Relaxed structures from a DFT study of Al at the coincidence interface of Ru(0001) with O-terminated α-quartz SiO2(0001)

They can include metastable forms and reference structures, such as a clean host or a free molecule. Learned potentials proposed many of the starting structures, and made any amorphous part.

A periodic cell (AlO48Ru91Si20), relaxed in r2SCAN with the first 25 atoms held:
160
Lattice="9.4652 2.342 0 -6.7608 7.0261 0 0.3336 -0.0335 25.4261" pbc="T T T"
Si 2.09 1.326 21.896
Si 6.592 3.058 21.914
Si 3.557 6.033 21.892
Si -1.089 5.077 21.99
O 6.552 4.449 22.728
O 3.452 4.636 22.679
O 1.813 2.608 22.83
O -4.709 7.048 22.891
O 6.249 1.89 23.028
O -1.665 6.231 23.013
O 3.222 7.204 22.991
O -0.812 3.856 23.058
Ru -3.401 7.061 24.588
Ru -0.599 7.055 24.646
Ru 7.449 2.318 24.739
Ru -0.624 2.4 24.715
Ru 2.076 2.408 24.726
Ru 4.856 2.367 24.683
Ru -1.95 4.682 24.677
Ru 0.694 4.678 24.705
Ru 3.458 4.68 24.659
Ru 6.185 4.686 24.655
Ru 2.101 7.044 24.679
Ru -5.979 7.071 24.673
Ru 4.692 7.06 24.674
Ru 1.755 0.832 1.285
Ru -2.326 3.179 1.297
Ru 0.393 3.175 1.319
Ru 3.109 3.179 1.299
Ru 5.799 3.201 1.312
Ru 8.515 3.176 1.29
Ru -3.669 5.537 1.258
Ru -0.968 5.54 1.282
Ru 1.745 5.519 1.274
Ru 4.454 5.525 1.274
Ru -2.308 7.857 1.273
Ru 0.392 7.863 1.323
Ru 3.078 7.871 1.303
Ru -0.973 2.401 3.435
Ru 1.744 2.401 3.421
Ru 4.436 2.402 3.425
Ru 7.149 2.412 3.434
Ru -2.334 4.748 3.407
Ru 3.089 4.747 3.426
Ru 0.39 4.752 3.417
Ru 5.781 4.756 3.423
Ru -6.376 7.094 3.428
Ru -3.669 7.089 3.414
Ru -0.971 7.089 3.419
Ru 1.736 7.079 3.425
Ru 4.441 7.086 3.421
Ru -2.331 7.867 5.55
Ru 1.728 0.842 5.568
Ru -2.332 3.186 5.556
Ru 0.374 3.186 5.558
Ru 3.079 3.187 5.555
Ru 5.779 3.184 5.565
Ru 8.488 3.184 5.555
Ru -3.687 5.527 5.552
Ru -0.981 5.525 5.55
Ru 1.729 5.525 5.561
Ru 4.428 5.53 5.563
Ru 0.374 7.87 5.558
Ru 3.079 7.867 5.566
Ru 0.37 0.063 7.692
Ru -0.988 2.403 7.69
Ru 1.712 2.402 7.684
Ru 4.421 2.405 7.694
Ru 7.125 2.41 7.689
Ru -2.336 4.749 7.682
Ru 0.357 4.747 7.684
Ru 3.071 4.743 7.698
Ru 5.769 4.74 7.691
Ru -3.701 7.091 7.676
Ru -0.987 7.09 7.673
Ru 1.719 7.09 7.69
Ru 4.415 7.087 7.699
Ru 1.726 0.838 9.844
Ru -2.339 3.181 9.807
Ru 0.336 3.181 9.815
Ru 3.071 3.191 9.826
Ru 8.471 3.195 9.813
Ru -3.705 5.548 9.81
Ru -0.992 5.543 9.818
Ru 1.718 5.517 9.819
Ru 4.398 5.524 9.841
Ru -2.348 7.858 9.804
Ru 0.35 7.871 9.807
Ru 3.067 7.858 9.833
Ru 5.753 3.171 9.852
Ru 0.334 0.065 11.831
Ru 1.677 2.421 11.834
Ru 7.138 2.412 11.833
Ru -2.388 4.724 11.82
Ru 0.37 4.731 11.826
Ru 5.783 4.78 11.836
Ru 1.641 7.062 11.838
Ru -1.008 2.401 11.887
Ru 4.393 2.424 11.931
Ru 2.989 4.733 11.89
Ru -3.679 7.111 11.881
Ru -1.014 7.133 11.854
Ru 4.461 7.058 11.902
O -3.541 3.953 13.441
O -2.175 7.926 13.524
O 1.411 4.427 13.627
O 9.273 2.298 13.828
O 3.93 3.341 13.757
O -1.087 2.408 13.916
O 1.22 7.067 13.961
Al 2.993 7.647 14.136
Si 4.503 2.126 14.654
Si 1.311 5.604 14.709
Si -0.327 1.29 14.759
O -4.902 5.667 14.83
Si -3.691 4.622 14.926
O 1.157 1.711 15.226
O 5.97 2.563 15.185
O -2.294 5.271 15.398
O 2.797 6.054 15.363
O 3.634 1.66 15.936
O 0.282 5.264 15.884
O 5.309 5.836 16.02
O 8.405 3.008 16.067
Si 2.123 1.488 16.497
Si 6.9 2.629 16.502
Si -1.181 5.019 16.546
Si 3.829 5.881 16.661
O -1.343 3.527 17.135
O 0.072 8.199 17.184
O -4.801 7.112 17.263
O 3.445 4.509 17.356
O 1.722 2.615 17.581
O 6.496 3.755 17.581
O 3.563 7.117 17.642
O -1.382 6.084 17.739
Si -2.167 2.658 18.239
Si -0.773 7.453 18.341
Si 2.39 3.83 18.378
Si -5.458 6.149 18.376
O 4.76 1.327 18.866
O 1.242 4.852 18.866
O 6.155 5.895 18.933
O 2.656 9.103 19.021
O -1.101 2.137 19.331
O -4.338 5.861 19.509
O 0.256 7.165 19.552
O 3.209 3.334 19.655
Si -0.415 0.892 20.099
Si 4.283 2.233 20.121
Si -3.56 4.59 20.146
Si 1.125 5.918 20.089
O 2.604 6.282 20.591
O 0.991 1.346 20.722
O 5.551 3.025 20.694
O -2.112 4.952 20.76
O 3.572 1.315 21.23
O 8.055 2.732 21.267
O 5.042 6.288 21.321
O 0.367 5.339 21.378

A periodic cell (AlO48Ru91Si20), relaxed in r2SCAN with the first 25 atoms held:
160
Lattice="9.4652 2.342 0 -6.7608 7.0261 0 0.3336 -0.0335 25.4261" pbc="T T T"
Si 2.09 1.326 21.896
Si 6.592 3.058 21.914
Si 3.557 6.033 21.892
Si -1.089 5.077 21.99
O 6.552 4.449 22.728
O 3.452 4.636 22.679
O 1.813 2.608 22.83
O -4.709 7.048 22.891
O 6.249 1.89 23.028
O -1.665 6.231 23.013
O 3.222 7.204 22.991
O -0.812 3.856 23.058
Ru -3.401 7.061 24.588
Ru -0.599 7.055 24.646
Ru 7.449 2.318 24.739
Ru -0.624 2.4 24.715
Ru 2.076 2.408 24.726
Ru 4.856 2.367 24.683
Ru -1.95 4.682 24.677
Ru 0.694 4.678 24.705
Ru 3.458 4.68 24.659
Ru 6.185 4.686 24.655
Ru 2.101 7.044 24.679
Ru -5.979 7.071 24.673
Ru 4.692 7.06 24.674
Ru 1.771 0.827 1.284
Ru -2.311 3.172 1.298
Ru 0.408 3.168 1.321
Ru 3.122 3.173 1.299
Ru 5.815 3.195 1.314
Ru 8.528 3.169 1.291
Ru -3.655 5.531 1.257
Ru -0.954 5.533 1.282
Ru 1.759 5.512 1.274
Ru 4.468 5.518 1.276
Ru -2.294 7.85 1.275
Ru 0.406 7.855 1.322
Ru 3.094 7.863 1.306
Ru -0.939 2.386 3.442
Ru 1.778 2.386 3.425
Ru 4.469 2.385 3.423
Ru 7.184 2.396 3.439
Ru -2.298 4.735 3.414
Ru 0.422 4.736 3.419
Ru 3.123 4.732 3.428
Ru 5.814 4.74 3.424
Ru -6.343 7.08 3.426
Ru -3.635 7.071 3.419
Ru -0.938 7.073 3.425
Ru 1.767 7.063 3.425
Ru 4.477 7.071 3.42
Ru 1.787 0.814 5.562
Ru -2.277 3.163 5.563
Ru 0.43 3.162 5.565
Ru 3.137 3.162 5.557
Ru 5.834 3.158 5.569
Ru 8.544 3.156 5.559
Ru -3.631 5.505 5.555
Ru -0.925 5.502 5.56
Ru 1.78 5.499 5.566
Ru 4.484 5.504 5.563
Ru -2.276 7.841 5.562
Ru 0.427 7.839 5.558
Ru 3.132 7.84 5.57
Ru -0.915 2.373 7.691
Ru 1.787 2.364 7.682
Ru 4.503 2.354 7.697
Ru 7.196 2.365 7.692
Ru -2.259 4.715 7.696
Ru 0.432 4.714 7.693
Ru 3.149 4.717 7.694
Ru 5.849 4.71 7.681
Ru -6.308 7.056 7.683
Ru -3.608 7.056 7.695
Ru -0.919 7.052 7.702
Ru 1.786 7.052 7.698
Ru 4.502 7.051 7.699
Ru 1.835 0.798 9.836
Ru -2.256 3.135 9.822
Ru 0.447 3.131 9.816
Ru 5.859 3.132 9.846
Ru 8.568 3.141 9.79
Ru 3.158 3.152 9.799
Ru -3.612 5.498 9.83
Ru 1.82 5.483 9.82
Ru 4.504 5.483 9.833
Ru 0.433 7.811 9.834
Ru 3.154 7.809 9.809
Ru -0.907 5.506 9.871
Ru -2.249 7.802 9.88
Ru 1.81 2.37 11.826
Ru 7.286 2.379 11.848
Ru 0.508 4.672 11.834
Ru 5.876 4.691 11.834
Ru -6.347 7.024 11.793
Ru -0.902 2.326 11.854
Ru 4.478 2.415 11.87
Ru -2.28 4.63 11.874
Ru 3.182 4.659 11.864
Ru 1.78 7.028 11.851
Ru 4.512 7.09 11.855
Ru -3.654 6.971 11.981
Ru -0.814 7.049 11.996
O -2.218 7.959 13.471
O 2.257 9.097 13.615
O 3.699 3.329 13.688
O -4.546 5.828 13.683
O 0.51 7.04 13.732
O 0.895 4.429 13.942
O -2.587 4.167 13.995
O -0.867 2.222 14.088
Al -0.844 3.941 14.105
Si 4.428 2.18 14.574
Si -0.275 0.853 14.731
Si -3.849 4.863 14.753
Si 0.801 5.856 14.753
O 5.896 2.665 15.081
O 1.226 1.192 15.213
O 4.575 6.092 15.314
O -0.628 5.29 15.504
O 1.955 6.15 15.796
O 3.651 1.7 15.908
O 8.361 2.772 16.049
O -3.16 5.569 16.062
Si 6.811 2.537 16.409
Si 2.146 1.549 16.483
Si 3.435 6.121 16.459
Si -1.751 5.131 16.719
O -0.132 8.081 17.027
O -1.694 3.551 17.052
O 1.701 2.941 17.183
O 3.51 4.804 17.372
O 3.628 7.428 17.353
O 6.442 3.65 17.522
O 2.049 0.426 17.612
O -1.39 6.014 17.979
Si 2.413 3.964 18.219
Si 7.198 4.894 18.222
Si -5.408 6.232 18.393
Si -0.768 7.456 18.373
O 1.241 4.901 18.82
O 4.802 1.348 18.889
O 6.096 5.72 19.041
O 2.677 9.03 19.093
O -1.059 2.073 19.174
O 3.175 3.276 19.447
O -4.305 5.752 19.466
O 0.359 7.244 19.502
Si -0.409 0.886 20.076
Si 4.259 2.277 20.088
Si 1.145 5.944 20.062
Si -3.554 4.512 20.175
O 2.637 6.252 20.565
O 0.972 1.369 20.728
O 5.5 3.074 20.718
O -2.1 4.893 20.754
O 3.546 1.355 21.191
O 8.028 2.762 21.222
O 0.345 5.391 21.337
O 5.056 6.307 21.392

A periodic cell (AlO48Ru91Si20), relaxed in r2SCAN with the first 25 atoms held:
160
Lattice="9.4652 2.342 0 -6.7608 7.0261 0 0.3336 -0.0335 25.4261" pbc="T T T"
Si 2.09 1.326 21.896
Si 6.592 3.058 21.914
Si 3.557 6.033 21.892
Si -1.089 5.077 21.99
O 6.552 4.449 22.728
O 3.452 4.636 22.679
O 1.813 2.608 22.83
O -4.709 7.048 22.891
O 6.249 1.89 23.028
O -1.665 6.231 23.013
O 3.222 7.204 22.991
O -0.812 3.856 23.058
Ru -3.401 7.061 24.588
Ru -0.599 7.055 24.646
Ru 7.449 2.318 24.739
Ru -0.624 2.4 24.715
Ru 2.076 2.408 24.726
Ru 4.856 2.367 24.683
Ru -1.95 4.682 24.677
Ru 0.694 4.678 24.705
Ru 3.458 4.68 24.659
Ru 6.185 4.686 24.655
Ru 2.101 7.044 24.679
Ru -5.979 7.071 24.673
Ru 4.692 7.06 24.674
Ru 1.755 0.842 1.284
Ru -2.327 3.189 1.295
Ru 0.392 3.186 1.319
Ru 3.107 3.19 1.301
Ru 5.797 3.213 1.311
Ru 8.514 3.185 1.29
Ru -3.67 5.547 1.257
Ru -0.969 5.549 1.28
Ru 1.744 5.529 1.272
Ru 4.453 5.533 1.273
Ru -2.31 7.868 1.273
Ru 0.391 7.873 1.322
Ru 3.077 7.882 1.304
Ru 0.381 0.092 3.427
Ru -0.975 2.427 3.434
Ru 1.741 2.427 3.418
Ru 4.435 2.427 3.422
Ru 7.148 2.437 3.432
Ru -2.335 4.773 3.409
Ru 0.388 4.775 3.416
Ru 3.088 4.771 3.43
Ru 5.778 4.779 3.424
Ru -3.67 7.112 3.414
Ru -0.974 7.113 3.42
Ru 1.733 7.101 3.421
Ru 4.441 7.109 3.414
Ru -3.687 5.566 5.549
Ru -0.984 5.566 5.549
Ru 1.726 0.881 5.557
Ru -2.336 3.225 5.554
Ru 0.369 3.225 5.56
Ru 3.076 3.226 5.558
Ru 5.778 3.226 5.568
Ru 8.484 3.223 5.553
Ru 1.723 5.564 5.557
Ru 4.426 5.566 5.558
Ru -2.333 7.907 5.551
Ru 0.368 7.906 5.553
Ru 3.074 7.906 5.566
Ru 0.366 0.124 7.682
Ru -0.996 2.47 7.692
Ru 1.71 2.461 7.669
Ru 4.424 2.461 7.69
Ru 7.117 2.461 7.688
Ru -2.344 4.795 7.687
Ru 0.348 4.797 7.686
Ru 3.073 4.794 7.701
Ru 5.769 4.794 7.696
Ru -3.695 7.14 7.676
Ru -0.992 7.141 7.684
Ru 1.711 7.146 7.679
Ru 4.418 7.133 7.681
Ru 1.725 0.911 9.806
Ru -2.348 3.242 9.835
Ru 0.348 3.247 9.829
Ru 3.071 3.25 9.839
Ru 8.47 3.274 9.803
Ru -3.714 5.595 9.799
Ru -1.011 5.594 9.837
Ru 1.7 5.592 9.782
Ru 4.399 5.581 9.845
Ru -2.35 7.933 9.813
Ru 0.349 7.936 9.818
Ru 3.063 7.922 9.787
Ru 5.757 3.239 9.858
Ru 0.321 0.1 11.791
Ru 1.693 2.473 11.841
Ru 0.336 4.854 11.812
Ru 1.701 7.142 11.808
Ru -3.69 7.162 11.848
Ru 4.426 7.181 11.839
Ru -0.982 2.489 11.903
Ru 4.399 2.46 11.883
Ru 7.208 2.486 11.861
Ru -2.433 4.825 11.854
Ru 2.984 4.785 11.893
Ru 5.761 4.799 11.887
Ru -1.006 7.171 11.909
O 0.419 6.466 13.484
O -2.291 8.013 13.467
O 1.992 9.121 13.535
O -3.944 5.186 13.602
O -0.851 2.35 13.901
O 2.332 4.867 13.999
O 5.8 4.944 14.042
Al 4.055 4.474 14.238
Si -0.361 0.973 14.576
Si 1.102 5.677 14.712
Si 5.712 6.421 14.753
O 1.23 1.063 14.948
Si 4.521 1.611 14.989
O 3.834 3.029 15.064
O 6.066 1.824 15.416
O -0.004 4.74 15.424
O 4.286 5.971 15.539
O -2.656 4.593 15.763
O 1.804 6.57 15.89
O 8.417 2.881 15.977
O -3.138 7.727 15.979
Si 2.057 0.928 16.336
Si -1.222 4.796 16.483
Si 6.97 2.516 16.568
Si 3.088 5.992 16.703
O -5.15 6.627 17.112
O 6.482 3.928 17.226
O 2.822 4.486 17.152
O -1.225 6.229 17.221
O 1.736 2.162 17.335
O -1.128 3.565 17.509
O 0.258 8.449 17.738
O 3.538 6.765 17.997
Si 2.498 3.295 18.192
Si -2.169 2.562 18.252
Si -0.452 7.131 18.322
Si 3.958 8.235 18.488
O 3.851 2.642 18.772
O 0.72 6.202 18.877
O 6.146 5.725 19.018
O -1.226 1.776 19.276
O 2.694 8.843 19.255
O 1.626 3.865 19.436
O -4.211 5.795 19.45
O -1.455 7.603 19.489
Si 4.545 1.901 20.029
Si 1.326 5.329 20.068
Si -0.419 0.726 20.178
Si -3.521 4.506 20.159
O 2.669 6.053 20.556
O 5.576 2.972 20.663
O -2.067 4.853 20.747
O 0.954 1.314 20.751
O 3.514 1.405 21.147
O 0.354 5.357 21.344
O 8.075 2.65 21.388
O 5.052 6.352 21.378

A periodic cell (O48Ru91Si20), relaxed in r2SCAN with the first 25 atoms held:
159
Lattice="9.4652 2.342 0 -6.7608 7.0261 0 0.3336 -0.0335 25.4261" pbc="T T T"
Si 2.09 1.326 21.896
Si 6.592 3.058 21.914
Si 3.557 6.033 21.892
Si -1.089 5.077 21.99
O 6.552 4.449 22.728
O 3.452 4.636 22.679
O 1.813 2.608 22.83
O -4.709 7.048 22.891
O 6.249 1.89 23.028
O -1.665 6.231 23.013
O 3.222 7.204 22.991
O -0.812 3.856 23.058
Ru -3.401 7.061 24.588
Ru -0.599 7.055 24.646
Ru 7.449 2.318 24.739
Ru -0.624 2.4 24.715
Ru 2.076 2.408 24.726
Ru 4.856 2.367 24.683
Ru -1.95 4.682 24.677
Ru 0.694 4.678 24.705
Ru 3.458 4.68 24.659
Ru 6.185 4.686 24.655
Ru 2.101 7.044 24.679
Ru -5.979 7.071 24.673
Ru 4.692 7.06 24.674
Ru 1.764 0.835 1.289
Ru -2.318 3.181 1.302
Ru 0.402 3.178 1.324
Ru 3.116 3.181 1.304
Ru 5.807 3.204 1.316
Ru 8.523 3.178 1.296
Ru -3.661 5.54 1.263
Ru -0.961 5.543 1.286
Ru 1.752 5.521 1.279
Ru 4.462 5.527 1.279
Ru -2.3 7.861 1.279
Ru 0.4 7.866 1.328
Ru 3.087 7.874 1.31
Ru -0.955 2.408 3.445
Ru 1.763 2.408 3.432
Ru 4.455 2.408 3.433
Ru 7.169 2.418 3.446
Ru -2.315 4.756 3.42
Ru 0.408 4.758 3.427
Ru 3.107 4.752 3.437
Ru 5.799 4.761 3.431
Ru -6.358 7.101 3.437
Ru -3.649 7.094 3.427
Ru -0.952 7.096 3.435
Ru 1.752 7.085 3.434
Ru 4.462 7.091 3.429
Ru 1.761 0.852 5.575
Ru -2.303 3.197 5.568
Ru 0.405 3.196 5.573
Ru 3.113 3.197 5.567
Ru 5.81 3.196 5.583
Ru 8.518 3.193 5.567
Ru -3.655 5.538 5.566
Ru -0.949 5.538 5.568
Ru 1.757 5.534 5.577
Ru 4.46 5.538 5.572
Ru -2.3 7.879 5.567
Ru 0.402 7.877 5.572
Ru 3.108 7.878 5.58
Ru 0.416 0.086 7.7
Ru -0.954 2.424 7.709
Ru 1.758 2.414 7.698
Ru 4.472 2.413 7.723
Ru 7.161 2.421 7.715
Ru -2.29 4.754 7.703
Ru 0.396 4.761 7.71
Ru 3.119 4.759 7.72
Ru 5.815 4.753 7.708
Ru -3.644 7.107 7.701
Ru -0.952 7.104 7.715
Ru 1.752 7.101 7.707
Ru 4.461 7.09 7.711
Ru 1.794 0.849 9.849
Ru 0.397 3.178 9.829
Ru 3.127 3.203 9.843
Ru 8.524 3.217 9.823
Ru -3.654 5.548 9.816
Ru 1.772 5.538 9.834
Ru 3.11 7.873 9.807
Ru -2.298 3.189 9.852
Ru 5.812 3.184 9.885
Ru 4.461 5.521 9.866
Ru -0.95 5.555 9.871
Ru -2.297 7.869 9.876
Ru 0.395 7.874 9.85
Ru 0.384 0.042 11.822
Ru 0.458 4.716 11.822
Ru 4.485 7.128 11.831
Ru -0.938 2.434 11.902
Ru 1.755 2.427 11.861
Ru 7.278 2.436 11.886
Ru 4.433 2.487 11.939
Ru 3.065 4.736 11.908
Ru -2.346 4.759 11.871
Ru 5.828 4.779 11.942
Ru -3.673 7.037 11.937
Ru 1.742 7.097 11.857
Ru -0.815 7.056 12.011
O -2.215 7.868 13.361
O 8.772 2.141 13.535
O -3.899 5.253 13.521
O 1.332 4.516 13.668
O 0.478 6.965 13.653
O 3.638 3.097 13.759
O -0.868 2.385 13.869
O 5.901 5.037 13.911
Si -0.44 1.015 14.598
Si 4.375 1.952 14.629
Si 0.66 5.651 14.618
Si 5.447 6.389 14.655
O 1.128 1.108 14.996
O 5.799 2.414 15.198
O -0.777 5.145 15.155
O 3.938 6.203 15.197
O 3.548 1.291 15.833
O 8.265 2.904 15.947
O -3.184 4.577 15.929
O 1.511 6.046 15.933
Si 2.012 1.161 16.34
Si -1.684 4.847 16.449
Si 6.777 2.576 16.473
Si 3.023 5.933 16.495
O 3.222 4.47 17.148
O -4.922 6.859 17.204
O 1.631 2.423 17.274
O -1.277 3.507 17.26
O -0.044 8.239 17.307
O 6.419 3.817 17.438
O -1.617 6.108 17.459
O 3.35 6.962 17.676
Si -2.185 2.586 18.244
Si 2.573 3.394 18.163
Si -0.608 7.082 18.263
Si 3.899 8.3 18.368
O 3.78 2.536 18.789
O 0.658 6.266 18.815
O 6.152 5.789 18.998
O 2.617 8.98 19.08
O -1.155 1.98 19.318
O 1.712 4.011 19.383
O -4.394 5.734 19.467
O -1.363 7.688 19.546
Si 1.31 5.441 20.02
Si -0.424 0.796 20.12
Si 4.536 1.918 20.063
Si -3.567 4.528 20.158
O 2.635 6.17 20.572
O 0.965 1.291 20.747
O 5.517 3.032 20.706
O -2.13 4.922 20.778
O 3.532 1.382 21.19
O 8.048 2.669 21.307
O 0.333 5.355 21.299
O 5.058 6.298 21.388

A periodic cell (AlO48Ru90Si20), relaxed in r2SCAN with the first 25 atoms held:
159
Lattice="9.4652 2.342 0 -6.7608 7.0261 0 0.3336 -0.0335 25.4261" pbc="T T T"
Si 2.09 1.326 21.896
Si 6.592 3.058 21.914
Si 3.557 6.033 21.892
Si -1.089 5.077 21.99
O 6.552 4.449 22.728
O 3.452 4.636 22.679
O 1.813 2.608 22.83
O -4.709 7.048 22.891
O 6.249 1.89 23.028
O -1.665 6.231 23.013
O 3.222 7.204 22.991
O -0.812 3.856 23.058
Ru -3.401 7.061 24.588
Ru -0.599 7.055 24.646
Ru 7.449 2.318 24.739
Ru -0.624 2.4 24.715
Ru 2.076 2.408 24.726
Ru 4.856 2.367 24.683
Ru -1.95 4.682 24.677
Ru 0.694 4.678 24.705
Ru 3.458 4.68 24.659
Ru 6.185 4.686 24.655
Ru 2.101 7.044 24.679
Ru -5.979 7.071 24.673
Ru 4.692 7.06 24.674
Ru 1.764 0.83 1.288
Ru -2.317 3.175 1.301
Ru 0.403 3.173 1.325
Ru 3.115 3.178 1.303
Ru 5.806 3.199 1.317
Ru 8.523 3.173 1.297
Ru -3.66 5.536 1.264
Ru -0.961 5.537 1.287
Ru 1.753 5.516 1.276
Ru 4.462 5.521 1.277
Ru -2.3 7.856 1.279
Ru 0.4 7.861 1.327
Ru 3.087 7.868 1.31
Ru -0.952 2.398 3.446
Ru 1.763 2.398 3.43
Ru 4.454 2.397 3.427
Ru 7.168 2.408 3.446
Ru -2.315 4.743 3.419
Ru 0.41 4.745 3.422
Ru 5.799 4.748 3.431
Ru -6.356 7.088 3.436
Ru -3.65 7.083 3.431
Ru -0.953 7.085 3.434
Ru 1.755 7.074 3.429
Ru 4.46 7.081 3.422
Ru 3.108 4.741 3.452
Ru 1.763 0.828 5.573
Ru -2.302 3.18 5.565
Ru 0.407 3.179 5.586
Ru 3.112 3.178 5.572
Ru 5.808 3.177 5.594
Ru 8.521 3.174 5.569
Ru -3.653 5.523 5.566
Ru -0.949 5.52 5.566
Ru 1.757 5.517 5.571
Ru 4.461 5.523 5.572
Ru -2.299 7.858 5.566
Ru 0.402 7.859 5.564
Ru 3.11 7.856 5.595
Ru -0.948 2.395 7.704
Ru 1.763 2.387 7.696
Ru 4.466 2.389 7.71
Ru 7.165 2.394 7.706
Ru -2.288 4.736 7.707
Ru 0.405 4.738 7.7
Ru 3.115 4.734 7.721
Ru 5.813 4.727 7.703
Ru -6.342 7.079 7.71
Ru -3.642 7.077 7.721
Ru -0.956 7.08 7.719
Ru 1.754 7.076 7.7
Ru 4.472 7.069 7.714
Ru 1.804 0.806 9.849
Ru -2.296 3.162 9.816
Ru 0.401 3.158 9.817
Ru 3.12 3.216 9.845
Ru 8.521 3.175 9.816
Ru 1.795 5.494 9.818
Ru 4.431 5.476 9.837
Ru 3.109 7.83 9.811
Ru 0.38 7.854 9.838
Ru 5.811 3.156 9.876
Ru -3.629 5.523 9.852
Ru -0.946 5.542 9.863
Ru -2.313 7.843 9.891
Ru 1.722 2.368 11.831
Ru 0.463 4.689 11.812
Ru -6.383 7.039 11.81
Ru 1.717 7.067 11.841
Ru -0.929 2.401 11.868
Ru 7.273 2.396 11.886
Ru 4.452 2.478 11.891
Ru -2.285 4.635 11.863
Ru 5.842 4.77 11.899
Ru 4.422 7.073 11.858
Ru -0.859 7.064 11.982
Ru -3.748 6.935 12.06
Al 3.125 4.669 12.686
O -2.318 8.021 13.426
O 8.88 2.161 13.585
O -3.009 3.662 13.58
O 0.429 6.97 13.648
O 1.617 4.665 13.705
O -4.569 5.756 13.691
O -0.774 2.399 13.832
O 3.89 3.443 13.811
Si -0.335 1.062 14.612
Si 4.444 2.153 14.637
Si -3.775 4.662 14.609
Si 0.975 5.831 14.665
O 1.208 1.273 15.076
O 5.92 2.555 15.124
O 4.697 6.11 15.517
O -0.121 5.136 15.599
O -2.715 5.403 15.574
O 2.124 6.488 15.581
O 3.603 1.652 15.907
O 8.346 3.01 15.975
Si 2.085 1.377 16.422
Si 6.864 2.599 16.439
Si -1.445 5.012 16.498
Si 3.403 6.084 16.476
O -1.574 3.509 17.062
O 3.217 4.598 17.068
O 0.032 8.163 17.104
O -4.761 7.045 17.269
O 1.627 2.584 17.398
O 6.42 3.708 17.53
O -1.378 6.032 17.742
O 3.541 7.095 17.706
Si -2.26 2.608 18.217
Si 2.348 3.803 18.178
Si -0.734 7.398 18.302
Si -5.45 6.121 18.398
O 4.827 1.257 18.889
O 1.225 4.748 18.859
O 6.09 5.817 18.987
O 2.681 9.116 19.03
O -1.131 2.108 19.26
O 3.3 3.299 19.367
O -4.329 5.839 19.533
O 0.349 7.116 19.463
Si 4.298 2.242 20.047
Si 1.149 5.848 20.05
Si -0.424 0.908 20.082
Si -3.565 4.56 20.164
O 2.624 6.213 20.573
O 0.959 1.379 20.745
O 5.525 3.043 20.706
O -2.108 4.921 20.761
O 3.536 1.379 21.174
O 8.042 2.741 21.248
O 0.359 5.349 21.361
O 5.053 6.31 21.377
